Calculated properties

1. Au substituted at the Mo position in non-crystalline Mo2C, mean over sites: RPBE on r2SCAN geometries (remark: not checked against measurements; a learned potential made the glass; some hops end in hardly any well; sites were chosen for an easy hop of the host's atom) barrier to jump into a neighbouring Mo vacancy 0.22 eV
2. reaction Rh(acac)(cod)* → Rh(CH3C(O)CHC(CH2)O)(cod)* + H* on Rh(111) precovered with 5.7 CO per nm², 1.57 nm² cell, acac: acetylacetonate, cod: 1,5-cyclooctadiene: rev-vdW-DF2 (remark: this method missed its lab check on clean surfaces' barriers) barrier height from the adsorbed reactant to the transition state 0.45 eV, coverage-induced shift of the transition-state energy from its clean-surface value, both relative to the gas phase -0.16 eV
3. HI oxidative addition at Rh(Me-amd)(CO)2 forming RhH(Me-amd)I(CO)2 in the gas phase, Me-amd: N,N'-dimethylacetamidinate: transition-state theory with Eckart tunneling on PBE0-D3(BJ)//ωB97X-D3(BJ) (remark: the same calculation in ωB97M-V missed its lab check on rates; may be far slower at low pressure) log10(k∞/cm³ molecule⁻¹ s⁻¹) at 100 °C -14.6, log10(k∞/cm³ molecule⁻¹ s⁻¹) at 200 °C -14.5, log10(k∞/cm³ molecule⁻¹ s⁻¹) at 300 °C -14.3, log10(k∞/cm³ molecule⁻¹ s⁻¹) at 400 °C -14.2
4. h-BN (P63/mmc, #194), Be_B–Si_B pair, at the measured lattice, charge +1, spin 1/2, about C1 symmetry, nucleus: N with 3 B at 1.43 to 1.46 Å, 2.44 Å from the atom with the most spin: PBEsol on HSE06 geometries ¹⁴N isotropic hyperfine coupling constant 0.81 MHz, ¹⁴N dipolar HFCC A_dip (A∥ = A_iso + 2A_dip) 2.26 MHz, CQ(¹⁴N) -0.66 MHz, net spin within the atom's Voronoi cell 0.045 electrons
5. a-Si3N4 with coverages of 4.3 nm⁻² for F and 4.3 nm⁻² for NH, etch step (*N)2(*NH)SiF + HF(g) → (*N)(*NH)SiF2 + *NH (HF breaking the Si-N back bond (to *N)), at the Si that starts bonded to F at 1.59, N at 1.69, N at 1.80 and N at 1.84 Å, whose 1.80 Å bond breaks, 1.16 nm² cell: RPBE//r2SCAN+rVV10 (remark: r2SCAN+rVV10 missed its lab check on barriers; a ligand bridges two atoms, which the equation doesn't show; its edge-sharing tetrahedra may be unusually reactive; one patch of a glass that a learned potential made; one site of one small amorphous model; the surface is metastable, as it has a lower form) reverse barrier 0.82 eV
6. a shorted capacitor of polar (Pca21) Hf0.5Zr0.5O2 (001) between ZrN(110) electrodes, 8 cation planes thick, ordered alloy, rock-salt ZrN strained to fit the film, abrupt single-domain model, polarization counted from cubic fluorite, planes counted from the interface that the polarization points away from: r2SCAN+rVV10 (remark: not checked against measurements; the electrode is strained by up to 6.4%; an electrode reconstructed) local density of states at the Fermi energy in cation plane 1 0.026 per eV per cation, local density of states at the Fermi energy in cation plane 2 0.0016 per eV per cation, local density of states at the Fermi energy in cation plane 3 0.00015 per eV per cation, local density of states at the Fermi energy in cation plane 4 3.6e-05 per eV per cation, local density of states at the Fermi energy in cation plane 5 0.00015 per eV per cation, local density of states at the Fermi energy in cation plane 6 0.0016 per eV per cation
7. an O vacancy with added F near the interface of amorphous SiO2 on amorphous InGaZnO4 (model 2), 2.3 Å into the amorphous InGaZnO4 from interface 1: r2SCAN (remark: one site in one model; the defect moves or rebonds away from this site; an unsure charge correction; a lower structure may be missing; not checked against measurements) F binding energy relative to interstitial F 7.0 Å into a-InGaZnO4, positive if bound, EF at the VBM of a-InGaZnO4 0.64 eV
8. baddeleyite-type HfO2, Lu_Hf–Ta_Hf pair, charge -1, spin 1/2, about C1 symmetry, nucleus: Hf with 7 O at 2.06 to 2.25 Å, 3.43 Å from the atom with the most spin: r2SCAN on HSE06 geometries net spin within the atom's Voronoi cell 0.012 electrons
9. GeO2 in the amorphous state, reaction Ge-O + HBr → Ge-Br + H-O of one molecule with one Ge-O bond, at one 1.75 Å bond picked for a low transition state, with the attacked Ge bonded to 4 O, and the leaving O to 2 Ge at an angle of 127° to the bond: r2SCAN+rVV10 (remark: barely checked against measurements; a learned potential made the glass; probably about 0.2 eV too low, to judge by coupled cluster on molecules; the highest of 2 saddles) reaction barrier measured from the free molecule and the empty glass -0.06 eV, ETS − E(lowest state of the molecule beside the bond) 0.46 eV
10. the gas-phase protolysis Ta(CH3)2Cl2F + HF → Ta(CH3)Cl2F2 + CH4: PW6B95-D3(BJ)//ωB97X-D3(BJ) (remark: the same calculation in ωB97M-V missed its lab check on activation energies) ΔH‡ (298 K, singlet path, vs. separated reactants) 13.7 kJ/mol
11. HfO2 (orthorhombic, Pca21, polar) with 1.56% of the anions replaced by N and 1.56% by F, stress-free, Hf32O62NF cell, uniform polarization reversal through the tetragonal structure: r2SCAN+rVV10 (remark: this method missed its lab check; real films switch at far lower fields) Ec,int from the path's maximum slope, forward direction 19.7 MV/cm, homogeneous-switching coercive field from the path's steepest slope, backward 18.4 MV/cm
12. SiO2 on Si(110), added O atom (bonded to 1 H at 0.97 Å and 1 Si at 1.60 Å with an angle of 120°; 4.8 Å into the amorphous SiO2 from the interface) at a Si dangling bond (backed by three O) with added OH (charge 0; 4.5 Å into the amorphous SiO2 from the interface) in a stack: HSE06 (remark: one small model of the interface) oxygen partial atomic charge (IAO scheme, ground state) -0.86 e